{"compound": "(001) intermetallic TiV3 surface", "space_group": "Cmcm, No. 63", "system": "6.3 Å slab", "method": "r²SCAN+rVV10", "density of states within about 0.2 eV of the Fermi level [states/eV per atom]": 1.343}
{"compound": "intermetallic Ca2ZnGa7", "space_group": "P-4m2, No. 115", "method": "r²SCAN+SOC", "density of states within about 0.4 eV of the Fermi level [states/eV per atom]": 0.213}
{"compound": "scandium gallium nitride (Sc3GaN)", "space_group": "Pm-3m, No. 221", "system": "neutral point defect V(N), supercell of 35 atoms", "method": "r²SCAN", "mean outward shift of the defect site's first shell of neighbours [Å]": 0.033, "largest shift of a host atom [Å]": 0.034}
{"compound": "cadmium zinc sulfide (CdZn2S3)", "space_group": "R3m, No. 160", "system": "(11-20) surface plane, 5.8 Å slab", "method": "HISS", "calculated smallest direct gap [eV]": 3.828}
{"compound": "KPtF6", "space_group": "R-3", "method": "SevenNet-0 (machine-learned potential)", "formation energy [eV per atom]": -1.72}
{"compound": "Cu3AsSe4", "space_group": "I-42m", "method": "DFT-LDA", "density of states within about 0.4 eV of the Fermi level [states/eV per atom]": 0.423}
{"compound": "lanthanum silver fluoride (LaAgF4)", "space_group": "P4/mmm, No. 123", "system": "(101) surface plane, 6.6 Å slab", "method": "HSE", "mean distance to the nearest neighbour [Å]": 2.386, "distance between the film's outermost nuclei [Å]": 5.106, "shortest distance between two atoms [Å]": 2.296}
{"compound": "(100) intermetallic LaBi3 surface", "space_group": "I4/mmm, No. 139", "system": "4.7 Å slab", "method": "LDA (VWN)", "density of states within about 0.2 eV of the Fermi level [states/eV per atom]": 0.714}
{"compound": "(001) intermetallic Fe6CoPd5 surface", "space_group": "Immm, No. 71", "system": "16.8 Å slab", "method": "GGA-PBEsol", "density of states within about 0.2 eV of the Fermi level [states/eV per atom]": 0.760, "spin polarisation near the Fermi level [%]": -62.78, "largest spin moment on one atom [μB]": 3.048}
{"compound": "thoreaulite (Ta2SnO6)", "method": "HSE", "lattice constant a [Å]": 17.27, "lattice constant b [Å]": 4.866, "lattice constant c [Å]": 5.566}
{"compound": "intermetallic Ta2WSn", "space_group": "Ama2, No. 40", "method": "rSCAN", "calculated band gap [eV]": 0.00}
{"compound": "intermetallic Hf2TaPt9", "space_group": "P4/mmm, No. 123", "system": "neutral point defect V(Pt) (site 2 of 4), supercell of 24 atoms", "method": "r²SCAN", "mean outward shift of the defect site's first shell of neighbours [Å]": -0.033, "largest shift of a host atom [Å]": 0.092}